Computed values

ligand-dissociation step Rh(cyclo[C(CHCH₃)CHCHCHCH])* ⟶ Rh* + cyclo[C(CHCH₃)CHCHCHCH]* at the Rh(211) surface
functional: rev-vdW-DF2
remark: close to its periodic image, so may depend on the cell's size
Rh-C distance in the transition state (breaking bond): 2.89 Å
magnitude of the transition state's imaginary frequency (rigid slab): 9 cm-1
net Bader charge on the adsorbate in the transition state: -0.24 e
zero-point correction to the forward barrier: -0.04 eV